RPBE//rev-vdW-DF2 predicts that cyclo[CCH2CH2CHCHCH2CH2CH] adsorbed on Ru(0001) (remark: the same calculation in rev-vdW-DF2 missed its lab check) has a formation energy relative to CH₄(g) and H₂(g) of 9.32 eV.